Simulation summary

RhCaP [P-6m2, No. 187]; PBEsol (remark: doubtful); density of states within about 0.2 eV of the Fermi level 0.716 states/eV per atom
ordered LaZn0.5Cd0.5 [Pmm2, No. 25], at the lattice parameters of La2ZnIn; r²SCAN; density of states within about 0.2 eV of the Fermi level 1.068 states/eV per atom; mean Fermi velocity 2.826 10⁵ m/s; Drude plasma energy (mean over directions) 3.477 eV; resistivity times mean free path, ρλ (mean over directions) 16.11 10⁻¹⁶ Ω m²
Au4HfY [P4/mmm, No. 123]; WC; density of states within about 0.2 eV of the Fermi level 0.321 states/eV per atom
V2ScMgN [P4/mmm, No. 123]; MS-PBEl; density of states within about 0.2 eV of the Fermi level 0.798 states/eV per atom